Simulation summary

amorphous HfO2 with 6.7 OH per nm², Hf atom (in C6H16HfN2; bonded to 2 N, and to 3 O of the surface) of the adsorbed product of the step O-H* + O-Hf(NEtMe)3* → (O)2Hf(NEtMe)2* + HNEtMe (earlier: Hf(NEtMe)4 binds at O-H and loses NEtMe as HNEtMe), coverage 0.84 per nm² by r2SCAN ΔSCF on r2SCAN+rVV10 geometries (remark: its lab check passed, but had no case like this; one small patch, and a learned potential made the glass; its calibration, in a metal, may not carry over; the product may have lower forms; less sure for a transition metal in a compound) -> Hf 4f7/2 BE (vs. E$_{vac}$ of the adsorbate-free surface, one-point calibration to experiment) 20.18 eV